Computed values

With DFT (r2SCAN), we obtain for a Te_{Cl} center in BaK3Se2Cl (P4/mmm) (1 in 4) a substitution energy of 3.04 eV.